First-principles data

Formula	Space group	System	Theory	Remark	CBM effective mass [m₀]
Zn₂Mg₂BeSeTe₄	Cm	-	PBEsol	-	0.18
C26H8Br2F14N2O4	P-1	at 2 GPa	LDA	doubtful	2.21
Zn₂Cd₂SSe₃	P3m1	-	vdW-DF-C09	-	0.09
Cd₃Be₃SeTe₅	P3m1	on the lattice of Be3Zn3SeTe5	HSE06	-	0.24